We ran GGA-PBE on trigonal HgPb2SeTe2 in P-3m1 and found that its formation enthalpy is -0.30 eV/atom.